formula & symmetry & case & measured & functional & remark & result \\
\hline
1T-hafnium(IV) telluride & - & - & - & r2SCAN + Boltzmann transport with electron-phonon scattering & this method missed its lab check on Hall coefficients for a constant mean free path; without dispersion, so weakly bound layers or chains may lie too far apart; its Fermi surface is small, so slight doping could change this greatly; it has a gap, or nearly one, in some functional, so may be no metal; the lattice has imaginary phonons at 295 K in one or more functionals; so anisotropic that a polycrystal's value can lie far from the mean; may not be converged; the phonons aren't converged & ordinary weak-field Hall coefficient at 295 K (negative if electron-like) (field along a) 308 ×10⁻¹⁰ m³/C; ordinary weak-field Hall coefficient at 295 K (negative if electron-like) (field along c) 1040 ×10⁻¹⁰ m³/C; ordinary weak-field Hall coefficient at 295 K (negative if electron-like) (averaged over directions) 553 ×10⁻¹⁰ m³/C; phonon-limited Hall mobility at 295 K (from the means over directions) 170 cm²/(V s) \\
amorphous InGaZnO4 quenched at 270 K/ps & - & In atom (with a share of the trapped electrons; neighbours O at 2.16, 2.20, 2.25 and 2.30 Å; nearest metal Zn at 2.64 Å; 5.22 Å from the defect) at interstitial H (charge -1; as a hydroxyl; nearest metals Ga at 2.5 Å, Ga at 2.6 Å, Zn at 2.6 Å, Ga at 2.8 Å and Zn at 2.9 Å) & - & LAK ΔSCF on r2SCAN geometries & not checked against measurements; a learned potential made the glass; it may ionize in a larger cell; metals trap two of the electrons, and in HSE06 such forms are almost never as stable as charge +1; without the cell's charged background, about 0.2 eV higher per unit of positive charge & core-level In 3d binding-energy shift (relative to its element's mean in the defect-free film) -0.76 eV \\
reaction of the F⁻ ion with SiH(SiH3)2-H (a cluster model of Si) in water that breaks the Si-H bond & - & no further explicit waters, etchant at 1 mol/L & - & ωB97M-V/SMD//B3LYP-D4 & this method missed its lab check; with so few waters the separated reactants lie too high, so the etchant seems too reactive & electronic energy of the reactant complex relative to the separated reactants -2.4 kJ/mol; electronic energy of the product complex relative to the separated reactants 46.2 kJ/mol \\
the reaction Al(N(CH3)2)3* + Ta(CH3)3Cl2* → Al(N(CH3)2)3Cl* + Ta(CH3)3Cl* on Al-terminated Al3Ta(110) & - & - & - & optB88-vdW//rev-vdW-DF2 & the same calculation in rev-vdW-DF2 missed its lab check; an adsorbed state has a lower form, perhaps behind a barrier & activation barrier from the separately adsorbed reactants 0.46 eV \\
a-InGaZnO (In:Ga:Zn = 1:3:6) & - & In atom (with a share of the trapped electrons; neighbours O at 2.19, 2.19, 2.25, 2.25 and 2.28 Å; nearest metal Zn at 3.01 Å; 3.05 Å from the defect) at interstitial H (charge -1; as a hydroxyl; nearest metals Ga at 2.3 Å, Zn at 2.4 Å, Zn at 2.7 Å, Zn at 2.8 Å and In at 3.0 Å) & - & LAK on r2SCAN geometries & such values missed their lab check, which had only other elements; a learned potential made the glass; metals trap two of the electrons, and in HSE06 such forms are almost never as stable as charge +1 & quadrupole coupling C_Q of ¹¹⁵In -78 MHz; field-gradient asymmetry η 0.62 \\
scission of surface-bound Ru(CO)4 into surface-bound Ru(CO)3 and CO on Ru(0001) & - & - & - & RPBE//rev-vdW-DF2 & this method puts whole depositions too far uphill & reaction energy (each species adsorbed separately) -0.72 eV \\
amorphous Al2O3 with 7.2×10¹⁴ OH/cm² & - & inhibitor layer of pentanenitrile (bound by BuCN + H* → C5H10N*), 1.11 nm² cell & - & HSE06-D3(BJ)//r2SCAN+rVV10 & r2SCAN+rVV10 missed its lab check on layers' densities and losses; one patch of a glass that a learned potential made; sensitive to the site; the slab has a lower form; this layer may not form & saturation coverage (until sites run out or further molecules gain over 0.5 eV less than the first) 4.5 molecules per nm² \\
a-InGaZnO (In:Ga:Zn = 2:3:1) & - & O atom (bonded to 3 Ga; 3.74 Å from the defect) at an O vacancy holding two H (charge 0; as two H on metals; the missing O was bonded to 2 In, 1 Ga and 1 Zn; nearest metals In at 1.8 Å, Ga at 2.1 Å, Zn at 2.4 Å, In at 2.4 Å and In at 3.4 Å) & - & HSE06 on r2SCAN geometries & such values missed their lab check; a learned potential made the glass & quadrupole coupling C_Q of ¹⁷O 5.61 MHz \\
the gas-phase protolysis Mo(CH2CHCH2)Cp(CO)2 + HCOOH → Mo(HCOO)Cp(CO)2 + CH3CHCH2 & - & - & - & transition-state theory with Eckart tunneling on ωB97M-V//ωB97X-D3(BJ) & this method missed its lab check on rates; a lower saddle may exist & log10 of the rate constant in cm³ molecule⁻¹ s⁻¹ (100 °C, high-pressure limit) -30.5; log10 of the rate constant in cm³ molecule⁻¹ s⁻¹ (200 °C, high-pressure limit) -27.1; log10 of the rate constant in cm³ molecule⁻¹ s⁻¹ (300 °C, high-pressure limit) -24.8; log10 of the rate constant in cm³ molecule⁻¹ s⁻¹ (400 °C, high-pressure limit) -23.2 \\
amorphous In-Ga-Zn oxide (In:Ga:Zn = 4:2:3) & - & O atom (bonded to 1 In, 1 Ga and 1 Zn; 3.76 Å from the defect) at an O vacancy holding two H (charge +2; as one H on metal and a hydroxyl; the missing O was bonded to 4 In; nearest metals In at 2.1 Å, In at 2.3 Å, In at 2.6 Å, In at 2.6 Å and In at 3.3 Å) & - & r2SCAN & not checked against measurements; a learned potential made the glass; without the cell's charged background, about 0.2 eV higher per unit of positive charge; with the core hole its sign may differ & initial-state O 1s binding-energy shift (relative to its element's mean in the defect-free film) -0.21 eV; initial-state O 1s binding-energy shift (relative to the same atom without the defect) -0.22 eV \\
otherwise H-covered 4H-SiC(0001) with bilayer steps & - & reaction Br* + H* → HBr(g) (recombinative desorption) at two neighbouring atoms of a step's edge (C-Br and C-H), 2.62 nm² cell & - & r2SCAN+rVV10 & this method missed its lab check on barriers; a spin crossing wasn't calculated; no saddle was found & activation barrier 3.08 eV \\
amorphous In-Ga-Zn oxide (In:Ga:Zn = 3:1:2) & - & O atom (bonded to 4 In; 3.50 Å from the defect) at an O vacancy (charge +2; the missing O was bonded to 3 In; nearest metals In at 2.1 Å, In at 2.2 Å, In at 2.6 Å, In at 2.7 Å and Zn at 3.6 Å) & - & HSE06 on r2SCAN geometries & such values missed their lab check; a learned potential made the glass & quadrupole coupling C_Q of ¹⁷O -2.65 MHz \\
the reaction CH3OH* → CH3O* + H* on Si-terminated NbSi2(10-12) & - & - & - & harmonic transition-state theory on rev-vdW-DF2 & this method missed its lab check on barriers & log10 of the forward rate constant in s⁻¹ (200 °C) 10.2; log10 of the forward rate constant in s⁻¹ (300 °C) 10.6; log10 of the forward rate constant in s⁻¹ (400 °C) 10.8; log10 of the backward rate constant in s⁻¹ (300 °C, per site at unit coverages) -1.1; log10 of the reaction probability per collision from the gas (300 °C) -0.8 \\
adsorbate-free anatase TiO2(101) & - & reaction SiMe3(NMe2) → SiMe3* + NMe2* (dissociative adsorption), 1.16 nm² cell & - & RPBE//r2SCAN+rVV10 & r2SCAN+rVV10 missed its lab check on barriers & activation barrier (from the adsorbed state) 1.10 eV; transition-state energy (relative to the separated reactants) 1.57 eV; reverse barrier 0.87 eV; overall barrier (largest rise from any state to a later one) 1.57 eV \\
polar orthorhombic (Pca21) Hf0.5Zr0.5O2 with Al on 12.5% of the cation sites, Si on 6.25% of the cation sites and compensating vacancies on 3.12% of the O sites & - & stress-free, one quasi-random Hf13Zr13Al4Si2O62 cell, single domain, axis 1 the long one and 3 along the polarization as counted from fluorite & - & HSE06 & not checked against measurements; the polar phase is strongly distorted; functionals disagree widely & piezoelectric constant d33,f of a clamped film (along c) -3.56 pm/V \\
zirconium boride & P6/mmm & migration of the aluminum interstitial & - & r2SCAN & not checked against measurements; may not be converged with the cell's size; a lower path may be missing & solution energy at the highest saddle (against bulk Al) 12.38 eV \\
Ni2Si & Pnma & (110) surface, outer planes as cut: Si/Si/Ni/Ni at depths of 0.0/0.2/0.4/0.7 Å, axes: 5.0 × 3.7 × 7.0 Å & Ni2Si (Pnma): work function = 4.94 eV & optB88-vdW//rev-vdW-DF2 & not checked against measurements & work function 5.05 eV \\
gas-phase EI fragmentation pathway RuOI + e⁻ → RuO + I⁺ + 2e⁻ & - & - & - & ωB97M-V//ωB97X-D3(BJ) & not checked against measurements; includes a large, rough spin-orbit shift; a ground state's spin is unsure & thermochemical threshold energy at 0 K 12.78 eV \\
Si dangling bond (backed by two N and one O) with added Br near the interface of SiO2 on Si3N4 & - & 0.7 Å into the amorphous Si3N4 from interface 2 & - & r2SCAN & one site in one model; the site was built around H, so may be tight; a lower structure may be missing; not checked against measurements & binding energy (positive if bound) relative to a free Br atom (charge 0 before and after) 3.36 eV; binding energy (positive if bound) relative to a free Br atom (Fermi level at mid-gap of amorphous Si3N4) 3.30 eV; binding energy (positive if bound) relative to a free Br atom (Fermi level at the CBM of amorphous Si3N4) 1.53 eV \\
interstitial-type O defect near the boundary of non-crystalline HfO2 on non-crystalline InGaZnO4 & - & 0.5 Å into the amorphous HfO2 from interface 1, bonded to 1 O + 1 Zn at charge +2, bonded to 1 Hf + 1 In + 1 Zn at charge -2 & - & HSE06 & one site in one model; the glass itself may hold the carrier; a broken-symmetry spin state; its depth differs with its charge; this method missed its lab check & transition level above valence band of amorphous InGaZnO4 (+2/+1) 0.40 eV; transition level below conduction band of amorphous InGaZnO4 (+2/+1) 2.22 eV; transition level above valence band of amorphous HfO2 (+2/+1) 0.12 eV; transition level below conduction band of amorphous HfO2 (+2/+1) 5.43 eV \\
calcium difluoride & Fm-3m & fluorite-type structure, in shear on (111) along [11-2], other stresses relaxed & - & r2SCAN & past the first instability in r2SCAN & volume change (at 17.5% shear strain) 1.4 %; volume change (at 21% shear strain) 2.3 %; volume change (at 24.5% shear strain) 3.6 %; volume change (at 25.4% shear strain) 4.1 %; volume change (at 26.2% shear strain) 4.6 %; volume change (at 27.1% shear strain) 5.1 % \\
substitutional N on the O site in amorphous Ga-Zn-O (Ga:Zn = 2:1) & - & at an O site originally bonded to Ga at 1.86 Å, Ga at 1.92 Å, Ga at 2.02 Å & - & r2SCAN & a learned potential made the glass; not checked against measurements, and a related check on crystals missed; one site in one model & reaction energy of filling the O vacancy (negative if favourable) (from ½N2, charge 0 when empty and -1 when filled, Fermi level at the conduction band minimum) -0.82 eV; reaction energy of filling the O vacancy (negative if favourable) (from ½N2, charge +2 when empty and -1 when filled, Fermi level at the conduction band minimum) -0.64 eV \\
ScF3 (bulk) & Pm-3m & etch reaction ScF3(s) + 2 pyridine(g) → ScF3(py)2(g) (py = pyridine) & - & ωB97M-V//r2SCAN+rVV10 & only r2SCAN+rVV10 has a lab check's verdict & overall reaction energy per atom removed 1.10 eV \\
Hf0.5Zr0.5O2:In (12.5 cat%) in the monoclinic P21/c phase with compensating V_O on 3.12% of sites & - & stress-free, one quasi-random Hf14Zr14In4O62 cell & - & r2SCAN+rVV10 & - & effective coordination number of In 5.9; mean bond length of In 2.169 Å; effective coordination number of Hf 6.5; mean bond length of Hf 2.118 Å; effective coordination number of Zr 6.6; mean bond length of Zr 2.138 Å \\